Computed values

Ba2RuSnO6 [Fm-3m], neutral Ba vacancy, 30-atom cell by PBEsol (remark: doubtful) -> density of states within about 0.4 eV of the Fermi level 0.313 states/eV per atom, net spin moment of the cell 8.297 μB, largest spin moment on one atom 1.469 μB
MoTaNbAlC3 [Pm] by BEEF-vdW -> density of states within about 0.4 eV of the Fermi level 0.375 states/eV per atom
Y8Sb3Te4S [R-3m], tungsten substituting for antimony, substituted fraction x = 1/6 by r2SCAN -> density of states within about 0.4 eV of the Fermi level 0.454 states/eV per atom
Sr3Ir4Sn4 [I-42m], neutral hydrogen interstitial, simulation box of 33 atoms by vdW-DF-C09 -> density of states within about 0.4 eV of the Fermi level 0.436 states/eV per atom